DFT results

* FeMn3Si4 (#146): PBE density of states within about 0.2 eV of the Fermi level 0.648 states/eV per atom, spin polarisation near the Fermi level -57.31 %, largest spin moment on one atom 0.959 μB
* MgCuO2 (#187): r2SCAN density of states within about 0.2 eV of the Fermi level 0.430 states/eV per atom, mean Fermi velocity 2.986 10⁵ m/s